Calculated properties

Measurements on Al (Fm-3m) find a shear modulus of 25 GPa (approximate) and a Young's modulus of 69 GPa (bulk). With DFT-r2SCAN, we obtain for Al (Immm) a modulus of rigidity of 38 GPa and a tensile modulus of 98 GPa.

Calculations on Zn2SeS (P-4m2) with the study of doping limits (r2SCAN+rVV10, against HSE06's band edges) yield an E_pin(p-type) − E_VBM of -0.46 eV, an n-type pinning energy below the CBM of 0.03 eV and a larger of the n-type and p-type doping limits of 0.03 eV.

Calculations on FeGaAlSe4 (I-4) with DFT-r2SCAN yield a modulus of rigidity of 25 GPa and a tensile modulus of 62 GPa.

Calculations on MoSn15Ge16Si31As(001) (P1) with DFT-r2SCAN yield a surface energy per unit area of 1.0 J/m².